Computed values

| Crystal | Space group | System | Theory | γ_surf [J m⁻²] |
|---|---|---|---|---|
| cubic scandium ruthenium antimonide ScRu2Sb | Fm-3m, cubic | (3 3 1)-oriented surface | r²SCAN+rVV10 | 2.4 |